DFT results

| Compound | Symmetry | System | Method | V/N [Å³/atom] |
|---|---|---|---|---|
| monoclinic Cs3RhF6 | C2/m | - | r²SCAN | 21.3 |
| Zr2MoGe6 | C222 | - | HSEsol | 16.4 |
| trigonal In2AlP2As | P3m1 | -1.6% biaxial strain in the (0001) plane | HSE | 24.1 |
| trigonal Ti3MoPd2 | P-3m1 | at 8 GPa | EAM (force field) | 16.1 |
| tetragonal Ba2CuNi3P8 | P-4m2 | - | SevenNet-l3i5 (machine-learned potential) | 18.3 |
| Li4CdN2 | C2/m | -2.4% biaxial strain in the (0001) plane | MACE-MPA-0 (machine-learned potential) | 10.9 |
| tetragonal Nb3ZnIn2 | P4/mmm | at 3 GPa | GGA-PBEsol | 17.4 |
| tetragonal LaCoNb2O7Br | P4/mmm | -0.75% biaxial strain in the (001) plane | r²SCAN | 14.8 |